First-principles data

| Compound | Space group | Method | Result |
|---|---|---|---|
| SrYCuSe2S | Cmcm | r2SCAN meta-GGA | pressure derivative of the highest mode frequency 7.0 cm-1/GPa; −∂ln ν/∂ln V for the topmost phonon mode 1.38; lowest mode Grüneisen constant from 50 cm-1 upwards 0.79; elastic bulk modulus 57 GPa |
| Cu3GeO2(PO4)2 | P21/m | r2SCAN meta-GGA | root-mean-square displacement of phosphorus atoms along a at 298 K 0.068 angstrom; √⟨u_b²⟩ of P at 298 K 0.074 angstrom; rms thermal displacement of P atoms parallel to c at 298 K 0.069 angstrom; root-mean-square displacement of oxygen atoms along a at 298 K 0.100 angstrom; √⟨u_b²⟩ of O at 298 K 0.103 angstrom; rms thermal displacement of O atoms parallel to c at 298 K 0.093 angstrom |